DFT results

Calculations on Cs<sub>4</sub>K<sub>2</sub>CuSi<sub>2</sub>O<sub>8</sub> (P4<sub>2</sub>/mnm, no. 136) with DFT-r2SCAN yield a percent a-axis strain at 1% volumetric strain of 0.35 and a linear strain along c (%) per 1% increase in volume of 0.29.
With r2SCAN+U, we obtain for Fe<sub>2</sub>P<sub>2</sub>O<sub>7</sub> (P2<sub>1</sub>/c, no. 14) a percent a-axis strain at 1% volumetric strain of 0.36, a Δb/b (%) per 1% ΔV/V of 0.02 and a linear strain along c (%) per 1% increase in volume of 0.66.
Calculations on NdScGe (I4/mmm, no. 139) with DFT-r2SCAN yield a percent a-axis strain at 1% volumetric strain of 0.35 and a linear strain along c (%) per 1% increase in volume of 0.30.
With r2SCAN+rVV10, we obtain for LaPdSb2 (P4/nmm) a percent a-axis strain at 1% volumetric strain of 0.30 and a linear strain along c (%) per 1% increase in volume of 0.41.